Relaxed structures from a DFT study of B on Ga's site at the Ga core of the 90° Shockley partial in GaAs (F-43m)

They can include metastable forms and reference structures, such as a clean host or a free molecule. Learned potentials proposed many of the starting structures, and made any amorphous part.

The defect in the dipole's cell (As288BGa287, charge +3, net moment 1 μB), relaxed in r2SCAN:
576
Lattice="19.6274 -19.6999 0.0151 21.968 19.6999 -0.0305 0 0 16.0337" pbc="T T T"
As 10.98 -10.259 0.016
As 17.967 -10.241 0.008
Ga 20.285 -9.425 0.006
As 20.32 -6.968 0.012
As 27.205 -6.997 0.004
Ga 8.595 -6.151 0.009
Ga 29.505 -6.199 0.023
Ga 15.696 -6.136 0.006
Ga 22.639 -6.148 0.008
As 8.519 -3.682 0.004
As 15.816 -3.674 0.007
As 22.757 -3.69 0.009
As 29.56 -3.743 0.015
Ga 18.181 -2.862 0.012
Ga 25.08 -2.866 -0.002
As 3.504 -0.412 0.007
As 18.488 -0.415 0.021
Ga 20.826 0.428 -0.003
Ga 8.004 0.559 0.036
As 35.452 2.829 -0.003
As 21.128 2.874 0.005
As 14.386 3.027 0.02
Ga 23.467 3.706 -0.002
Ga 16.669 3.778 0.018
As 30.601 6.099 0.027
As 16.723 6.206 0.017
As 23.58 6.161 0
Ga 12.112 6.946 -0.002
Ga 32.938 6.95 -0.006
Ga 19.019 7.005 0.005
Ga 25.911 6.97 0.001
As 12.111 9.381 -0.003
As 19.03 9.449 0.005
As 25.946 9.433 -0.005
Ga 14.415 10.191 0.033
Ga 28.271 10.246 0.005
Ga 21.328 10.27 -0.006
As 21.286 12.726 -0.014
As 28.246 12.716 -0.014
Ga 16.682 13.46 -0.009
Ga 23.588 13.544 -0.02
Ga 18.847 16.798 -0.027
Ga 30.586 3.613 0.082
As 14.396 12.633 0.071
Ga 31.872 -3.015 0.215
Ga 13.887 0.658 0.311
As 32.429 -0.625 0.721
Ga 11.633 0.734 1.339
As 34.725 -0.616 1.733
As 10.866 3.082 1.686
As 12.244 -3.578 1.897
Ga 24.314 0.425 1.938
Ga 39.287 0.438 1.947
Ga 6.569 3.783 1.92
Ga 13.17 3.874 1.936
Ga 8.727 6.968 1.925
As 21.989 19.281 1.945
As 16.996 -16.81 1.998
Ga 19.298 -15.975 1.999
As 19.174 -13.525 2.003
As 26.055 -13.492 1.99
Ga 14.47 -12.741 2.011
Ga 21.475 -12.701 2
As 14.464 -10.256 2.009
As 21.439 -10.25 2.006
As 28.324 -10.295 1.972
Ga 30.617 -9.503 2.007
Ga 9.815 -9.409 2.025
Ga 16.798 -9.426 2.014
Ga 23.74 -9.427 2.005
As 30.606 -7.08 2.011
As 16.835 -6.956 2.024
As 23.768 -6.978 2.009
As 9.828 -6.913 2.01
Ga 26.075 -6.177 2.004
Ga 12.176 -6.071 1.963
Ga 19.173 -6.146 2.018
As 5.03 -3.671 2.008
As 19.296 -3.685 2.027
As 26.163 -3.721 2.003
Ga 35.104 -3.035 2.005
Ga 21.637 -2.856 2.01
Ga 28.466 -2.933 2.015
Ga 7.347 -2.809 2.026
Ga 14.684 -2.813 2
As 28.783 -0.476 1.95
As 21.951 -0.408 1.994
Ga 4.643 0.446 2.013
As 4.311 2.891 1.955
As 17.71 2.878 2.023
As 24.628 2.87 1.992
Ga 34.158 3.573 2.002
Ga 20.022 3.707 2.018
Ga 27.005 3.665 1.998
As 27.085 6.134 1.999
As 34.102 6.073 1.99
As 20.13 6.16 2.01
As 13.284 6.273 2.017
Ga 29.434 6.933 2.037
Ga 15.593 7.009 2.02
Ga 22.44 6.989 2.006
As 15.586 9.436 2.032
As 22.474 9.447 2.001
As 29.461 9.422 2.009
Ga 17.878 10.253 2.009
Ga 24.789 10.268 1.998
As 17.836 12.697 2.006
As 24.763 12.733 1.988
Ga 20.121 13.53 1.991
Ga 27.08 13.559 1.991
As 20.011 15.984 1.975
Ga 22.29 16.821 1.966
Ga 32.89 -6.3 2.117
As 15.158 -0.393 2.105
As 7.044 -0.33 2.096
Ga 17.469 0.428 2.062
As 31.709 2.77 2.135
As 32.853 -3.87 2.24
Ga 31.029 0.396 2.452
As 11.644 -0.312 3.649
Ga 9.881 3.858 3.849
Ga 11.129 -2.747 3.918
As 38.086 -0.424 3.891
Ga 27.635 0.402 3.905
Ga 35.696 0.419 3.866
As 14.224 2.901 3.941
As 20.473 -16.812 3.991
Ga 22.764 -15.974 3.979
As 15.678 -13.534 4.01
As 22.624 -13.532 4.001
Ga 17.999 -12.708 4.006
Ga 24.906 -12.703 4.004
As 10.981 -10.269 4.022
As 24.869 -10.266 4.006
As 17.969 -10.249 4.013
Ga 27.171 -9.494 3.984
Ga 13.302 -9.394 4.009
Ga 20.288 -9.431 4.011
As 27.164 -7.059 4.001
As 20.322 -6.974 4.017
As 13.323 -6.901 3.997
Ga 29.468 -6.332 4.013
Ga 22.638 -6.15 4.012
Ga 15.679 -6.109 4.03
Ga 8.663 -6.037 4.013
As 29.457 -3.92 4.002
As 36.24 -3.761 4.027
As 22.752 -3.696 4.012
As 15.772 -3.639 4.048
As 8.678 -3.517 4.003
Ga 3.786 -2.882 3.997
Ga 25.07 -2.879 4.004
Ga 18.157 -2.846 4.032
As 3.46 -0.422 3.964
As 25.332 -0.425 3.981
Ga 1.133 0.434 3.964
Ga 20.857 0.425 4.034
As 28.144 2.825 4.026
As 21.146 2.873 4.016
As 35.425 2.861 3.988
As 7.614 3.023 3.978
Ga 16.551 3.702 3.999
Ga 23.483 3.701 4.003
Ga 37.762 3.707 3.966
As 16.679 6.15 4.022
As 23.594 6.162 4.004
As 9.856 6.268 3.955
Ga 32.94 6.936 4.004
Ga 12.15 7.045 4.016
Ga 18.985 6.969 4.012
Ga 25.925 6.98 4.001
As 19.012 9.419 4.009
As 12.135 9.463 4.018
As 25.967 9.452 3.997
Ga 14.446 10.21 4.045
Ga 21.311 10.252 4.004
Ga 28.297 10.283 4.004
As 21.273 12.709 3.995
As 28.3 12.772 3.989
Ga 16.692 13.49 4.018
Ga 23.574 13.53 3.988
As 23.46 15.988 3.973
Ga 18.854 16.824 3.971
As 18.498 -0.401 4.096
Ga 13.996 0.446 4.084
Ga 30.569 3.606 4.131
As 30.595 6.092 4.069
As 14.426 12.634 4.081
Ga 31.666 -3.042 4.243
Ga 8.013 0.632 4.169
As 31.147 -0.639 4.772
Ga 10.396 0.664 5.479
As 28.843 -0.625 5.763
As 34.783 -0.475 5.917
Ga 39.246 0.428 5.905
As 10.931 3.002 5.886
As 21.973 19.286 5.924
As 16.977 -16.816 6
Ga 19.288 -15.983 5.996
As 19.164 -13.531 6.012
As 26.052 -13.489 6.016
Ga 14.509 -12.695 6.017
Ga 21.467 -12.711 6.009
As 21.434 -10.259 6.016
As 14.482 -10.224 6.013
As 28.314 -10.242 6.006
Ga 30.616 -9.465 6.036
Ga 9.814 -9.409 6.023
Ga 16.814 -9.416 6.018
Ga 23.735 -9.437 6.011
As 16.848 -6.954 6.022
As 23.755 -6.991 6.018
As 30.606 -7.042 6.042
As 9.824 -6.911 6.017
Ga 26.064 -6.214 6.011
Ga 19.184 -6.145 6.023
Ga 12.162 -6.049 6.008
As 26.126 -3.766 6.014
As 4.999 -3.705 5.996
As 19.304 -3.688 6.027
As 12.209 -3.545 6.001
Ga 28.423 -3.03 5.988
Ga 7.31 -2.854 5.986
Ga 21.644 -2.861 6.021
Ga 35.082 -2.938 6.014
As 6.804 -0.417 6.014
As 21.958 -0.414 6.036
Ga 4.495 0.447 5.976
Ga 24.288 0.433 6.008
As 4.246 2.895 5.985
As 17.663 2.876 6.012
As 24.609 2.877 6.017
Ga 13.249 3.748 5.988
Ga 19.996 3.694 6.008
Ga 26.97 3.692 6.004
Ga 34.242 3.69 6.033
Ga 6.498 3.78 6.006
As 13.262 6.187 6.005
As 20.119 6.151 6.015
As 27.074 6.153 6.013
As 34.158 6.153 6.006
Ga 8.708 7.033 5.97
Ga 15.565 6.979 6.028
Ga 22.435 6.975 6.007
Ga 29.419 6.961 6.046
As 15.579 9.415 6.045
As 22.468 9.434 6.005
As 29.454 9.441 6.016
Ga 17.875 10.23 6.014
Ga 24.784 10.25 6.001
As 17.841 12.674 6.009
As 24.75 12.713 5.991
Ga 20.118 13.532 5.997
Ga 27.065 13.531 5.987
As 20.007 15.99 5.98
Ga 22.286 16.826 5.973
Ga 32.902 -6.28 6.095
Ga 14.625 -2.775 6.066
Ga 17.3 0.435 6.086
As 31.914 2.825 6.148
As 32.87 -3.85 6.172
As 14.889 -0.321 6.215
Ga 32.553 0.444 6.454
As 10.158 -0.391 7.712
Ga 10.819 -2.798 7.927
As 25.495 -0.429 7.945
Ga 27.891 0.414 7.9
Ga 35.936 0.395 7.873
Ga 9.862 3.836 7.932
As 20.44 -16.817 8.008
Ga 22.721 -15.976 8.004
As 15.685 -13.526 8.022
As 22.626 -13.527 8.014
Ga 18.003 -12.702 8.022
Ga 24.904 -12.67 8.01
As 10.98 -10.254 8.032
As 17.971 -10.242 8.025
As 24.883 -10.232 8.019
Ga 13.305 -9.401 8.019
Ga 20.29 -9.428 8.023
Ga 27.186 -9.433 8.016
As 20.323 -6.97 8.029
As 27.205 -6.99 8.024
As 13.337 -6.913 8.004
Ga 29.507 -6.195 8.04
Ga 8.592 -6.146 8.021
Ga 15.692 -6.127 8.027
Ga 22.642 -6.149 8.025
As 36.232 -3.787 8.002
As 8.507 -3.68 8.009
As 15.805 -3.665 8.031
As 22.759 -3.691 8.026
As 29.562 -3.74 8.032
Ga 3.801 -2.886 8.005
Ga 18.172 -2.857 8.033
Ga 25.083 -2.873 8.016
As 3.441 -0.427 7.995
As 38.237 -0.43 7.95
Ga 1.092 0.427 7.986
Ga 20.817 0.427 8.02
Ga 7.886 0.456 7.998
As 35.459 2.83 8.014
As 7.637 2.909 7.982
As 21.111 2.873 8.023
As 28.183 2.852 7.983
As 14.349 3.009 8.028
Ga 23.455 3.704 8.016
Ga 37.772 3.717 7.995
Ga 16.639 3.764 8.029
As 30.602 6.101 8.043
As 9.846 6.247 7.97
As 16.709 6.195 8.032
As 23.576 6.158 8.017
Ga 12.15 7.012 8.002
Ga 19.007 6.997 8.02
Ga 25.908 6.967 8.017
Ga 32.939 6.953 8.011
As 12.139 9.433 8.01
As 19.023 9.442 8.022
As 25.943 9.429 8.011
Ga 14.438 10.223 8.048
Ga 28.269 10.244 8.02
Ga 21.322 10.264 8.01
As 21.279 12.719 8.003
As 28.242 12.713 8
Ga 16.693 13.473 8.007
Ga 23.579 13.536 7.995
As 23.467 15.995 7.981
Ga 18.853 16.805 7.989
As 18.477 -0.41 8.051
Ga 30.588 3.614 8.099
As 14.408 12.657 8.088
Ga 31.874 -3.012 8.232
Ga 13.887 0.63 8.315
As 32.434 -0.622 8.738
Ga 11.625 0.706 9.314
As 34.729 -0.613 9.749
As 12.208 -3.517 9.919
As 10.981 2.996 9.93
Ga 6.484 3.779 9.944
As 17.001 -16.81 10.021
Ga 19.304 -15.975 10.026
As 19.175 -13.526 10.023
As 26.049 -13.493 10.005
Ga 14.471 -12.74 10.026
Ga 21.475 -12.704 10.021
As 14.465 -10.254 10.022
As 21.442 -10.253 10.025
As 28.314 -10.257 10.02
Ga 30.62 -9.495 10.026
Ga 9.815 -9.405 10.04
Ga 16.799 -9.425 10.03
Ga 23.743 -9.427 10.026
As 30.607 -7.073 10.03
As 16.834 -6.955 10.04
As 23.77 -6.979 10.029
As 9.825 -6.906 10.024
Ga 26.078 -6.184 10.031
Ga 19.174 -6.146 10.034
Ga 12.162 -6.03 9.983
As 4.997 -3.704 10.025
As 19.295 -3.685 10.043
As 26.166 -3.726 10.024
Ga 35.107 -3.032 10.022
Ga 7.32 -2.894 10.048
Ga 21.636 -2.856 10.026
Ga 28.468 -2.935 10.034
Ga 14.662 -2.806 10.024
As 28.785 -0.478 9.967
As 6.888 -0.433 10.018
As 21.95 -0.408 10.011
Ga 4.521 0.436 10.005
Ga 24.313 0.423 9.954
Ga 39.285 0.438 9.972
As 4.24 2.886 9.998
As 17.678 2.881 10.05
As 24.626 2.869 10.005
Ga 34.161 3.573 10.019
Ga 19.999 3.703 10.037
Ga 27.004 3.664 10.013
Ga 13.229 3.872 9.999
As 27.085 6.134 10.015
As 34.104 6.074 10.006
As 20.121 6.155 10.026
As 13.28 6.276 10.028
Ga 8.708 7.018 9.978
Ga 15.59 7.01 10.036
Ga 22.433 6.982 10.022
As 15.588 9.438 10.048
As 22.466 9.44 10.017
As 29.46 9.424 10.025
Ga 17.88 10.253 10.028
Ga 24.781 10.256 10.014
As 17.836 12.698 10.023
As 24.748 12.717 10.004
Ga 20.121 13.53 10.01
Ga 27.063 13.532 10.006
As 20.01 15.984 9.994
Ga 22.288 16.82 9.986
As 21.985 19.281 9.975
Ga 32.892 -6.294 10.135
As 15.129 -0.387 10.142
Ga 17.448 0.431 10.092
Ga 29.434 6.933 10.053
As 31.712 2.77 10.152
As 32.854 -3.865 10.258
Ga 31.032 0.396 10.469
As 11.494 -0.26 11.748
As 38.086 -0.425 11.915
Ga 27.637 0.402 11.921
Ga 35.696 0.419 11.887
As 20.471 -16.814 12.032
Ga 22.76 -15.975 12.041
As 15.679 -13.535 12.026
As 22.623 -13.533 12.028
Ga 17.999 -12.709 12.025
Ga 24.904 -12.705 12.021
As 10.98 -10.268 12.037
As 17.97 -10.25 12.029
As 24.87 -10.268 12.03
Ga 27.174 -9.501 12.041
Ga 13.301 -9.392 12.019
Ga 20.288 -9.432 12.028
As 27.165 -7.064 12.038
As 20.323 -6.976 12.032
As 13.321 -6.897 12.002
Ga 29.468 -6.335 12.036
Ga 22.638 -6.151 12.03
Ga 8.658 -6.053 12.033
Ga 15.678 -6.107 12.046
As 29.457 -3.922 12.022
As 36.239 -3.763 12.045
As 22.753 -3.696 12.028
As 8.672 -3.534 12.026
Ga 3.783 -2.89 12.023
Ga 25.071 -2.879 12.021
Ga 18.155 -2.846 12.047
Ga 11.109 -2.726 11.979
As 3.452 -0.427 12.013
As 25.334 -0.425 11.995
Ga 1.126 0.432 12.002
Ga 7.554 0.659 12.027
As 28.144 2.825 12.041
As 14.215 2.91 12.024
As 21.143 2.873 12.028
As 35.425 2.861 12.006
As 7.614 3.04 11.991
Ga 23.481 3.7 12.016
Ga 37.762 3.706 11.986
Ga 9.922 3.8 11.999
As 9.854 6.223 11.98
As 16.677 6.151 12.04
As 23.592 6.161 12.019
Ga 32.94 6.936 12.019
Ga 12.144 7.036 12.03
Ga 18.985 6.968 12.03
Ga 25.924 6.978 12.017
As 19.011 9.419 12.028
As 25.964 9.449 12.014
As 12.129 9.455 12.034
Ga 21.311 10.251 12.022
Ga 28.295 10.278 12.021
As 21.272 12.708 12.014
As 28.294 12.766 12.006
Ga 16.691 13.487 12.035
Ga 23.572 13.527 12.007
As 23.457 15.985 11.994
Ga 18.854 16.823 11.99
As 15.768 -3.637 12.063
As 18.493 -0.402 12.114
Ga 20.854 0.425 12.05
Ga 13.945 0.453 12.107
Ga 30.569 3.606 12.146
Ga 16.55 3.701 12.052
As 30.595 6.093 12.085
Ga 14.443 10.204 12.059
As 14.423 12.63 12.098
Ga 31.666 -3.044 12.263
As 31.147 -0.64 12.789
As 28.843 -0.625 13.78
Ga 10.847 0.752 13.844
As 34.778 -0.48 13.934
Ga 39.247 0.427 13.933
As 16.972 -16.818 14.024
Ga 19.282 -15.985 14.026
As 19.163 -13.532 14.033
As 26.057 -13.489 14.032
Ga 14.507 -12.698 14.031
Ga 21.466 -12.71 14.033
As 21.43 -10.258 14.035
As 28.33 -10.307 14.047
As 14.482 -10.228 14.022
Ga 9.814 -9.415 14.041
Ga 16.813 -9.418 14.033
Ga 23.731 -9.438 14.032
As 16.849 -6.957 14.034
As 23.754 -6.992 14.036
As 9.823 -6.918 14.037
Ga 26.061 -6.207 14.034
Ga 12.167 -6.074 14.022
Ga 19.184 -6.146 14.037
As 26.124 -3.761 14.033
As 5.013 -3.693 14.019
As 19.307 -3.691 14.038
As 12.223 -3.575 14.016
Ga 28.422 -3.029 14.006
Ga 7.333 -2.862 14.011
Ga 21.646 -2.861 14.035
Ga 35.078 -2.943 14.032
As 21.963 -0.414 14.047
Ga 4.539 0.444 14.009
Ga 24.291 0.436 14.021
As 4.308 2.896 14.033
As 17.685 2.874 14.041
As 24.611 2.879 14.029
Ga 20.012 3.696 14.027
Ga 26.971 3.692 14.019
Ga 34.238 3.69 14.049
As 13.276 6.224 14.027
As 20.124 6.153 14.032
As 27.074 6.153 14.029
As 34.156 6.152 14.022
Ga 8.74 6.947 14.032
Ga 15.583 6.994 14.047
Ga 22.439 6.978 14.023
As 22.472 9.438 14.023
As 29.454 9.439 14.034
Ga 17.878 10.235 14.033
Ga 24.788 10.255 14.018
As 17.842 12.676 14.027
As 24.757 12.72 14.009
Ga 20.12 13.533 14.016
Ga 27.073 13.538 14.005
As 20.008 15.991 13.999
Ga 22.288 16.826 13.996
As 21.977 19.285 13.961
Ga 30.612 -9.481 14.059
As 30.603 -7.056 14.062
Ga 32.899 -6.29 14.113
Ga 14.631 -2.775 14.085
As 6.907 -0.385 14.082
Ga 17.293 0.436 14.103
Ga 6.569 3.789 14.078
Ga 13.246 3.805 14.065
Ga 29.418 6.96 14.062
As 15.58 9.423 14.062
As 32.867 -3.857 14.19
As 14.869 -0.315 14.233
As 31.911 2.824 14.165
As 10.867 3.149 14.203
Ga 32.55 0.442 14.471
As 10.217 -0.467 15.816
Ga 27.89 0.415 15.916
Ga 35.93 0.393 15.89
As 20.456 -16.817 16.026
Ga 22.741 -15.981 16.03
As 15.681 -13.525 16.038
As 22.63 -13.53 16.032
Ga 17.999 -12.701 16.039
Ga 24.908 -12.673 16.031
As 24.884 -10.234 16.034
Ga 13.309 -9.417 16.032
Ga 27.19 -9.443 16.027
As 13.347 -6.937 16.014
As 36.225 -3.797 16.019
Ga 3.816 -2.873 16.031
Ga 10.858 -2.884 15.958
As 25.494 -0.424 15.961
As 38.228 -0.436 15.968
Ga 1.133 0.428 16.008
As 28.181 2.853 16
As 7.923 3.045 16.008
Ga 37.762 3.717 16.012
B 9.878 3.842 15.996
As 9.857 5.969 15.998
As 23.481 16.003 15.998
